Calculated properties

At the r²SCAN level, zinc replacing indium (site 2 of 5) in AlIn₅As₆ (P1, no. 1) (1 in 10) shows a lattice constant a of 4.219 Å, a lattice constant b of 7.336 Å, a lattice constant c of 11.25 Å, a mean distance from the doped site to its 4 nearest neighbours of 2.466 Å and a change in volume per atom of -2.129 %.

At the r²SCAN level, chlorine replacing selenium (site 5 of 5) in a sheet of Ga₆Se₅S (1 in 15) shows a lattice constant a of 3.775 Å, a lattice constant b of 19.35 Å, a height between the outermost atoms of 4.810 Å, a mean distance from the doped site to its 3 nearest neighbours of 2.533 Å and a change in area per atom of 0.411 %.

According to PBE, ScLuSi₂O₇ (C2, no. 5) has a lattice constant a of 6.663 Å, a lattice constant b of 8.714 Å and a lattice constant c of 4.740 Å.

According to r²SCAN, silicon replacing aluminum (next to 4 Sb) in Al₂In₄P₃Sb₃ (P3m1, no. 156) (1 in 6) has a lattice constant a of 4.331 Å, a lattice constant c of 21.06 Å, a mean distance from the doped site to its 4 nearest neighbours of 2.636 Å and a change in volume per atom of 0.131 %.